{"compound": "amorphous SiO2 with 4.1 OH per nm²", "system": "band of the bend of OH bonded to Hf and Si (the higher in wavenumber of 2 such; one mode per cell) at the reacting site before the step (O)2HfCl2* + H2O → (O)2HfCl(OH)* + HCl (earlier: HfCl4 binds at O-H and loses Cl as HCl, then the grafted group loses Cl as HCl to another O-H), 1.5 nm² cell", "method": "HSE06-D3(BJ)", "remark": "such values missed their lab check in r2SCAN+rVV10; one small patch, and a learned potential made the glass", "harmonic wavenumber [1/cm]": 1032}